Calculated properties

compound & symmetry & system & theory & result \\
\hline
Rb3TcO4 & I-42m, tetragonal & uniaxial strain ε = -2% along [100] & r2SCAN & strain energy 1.338 meV/atom; uniaxial stress σ (positive in tension) -0.984 GPa \\
Mo2S2SeTe & - & two-dimensional structure, biaxially strained in plane by +1.6% & PET-OMAD-S (machine-learned potential) & strain energy 6.245 meV/atom; average in-plane stress (tensile positive) 1.993 N/m \\
Mo2Co3Si4 & Imm2 & +3.6% biaxial strain in the (001) plane & MACE-MPA-0 (machine-learned potential) & strain energy 29.37 meV/atom; avg. in-plane stress (+ = tension) 9.190 GPa \\
In2Ga2AsSb3 & R-3m, rhombohedral & under uniaxial strain of -2.25% in the [0001] direction, other dimensions fixed & r2SCAN-L & strain energy 4.260 meV/atom; uniaxial stress σ (positive in tension) -1.816 GPa \\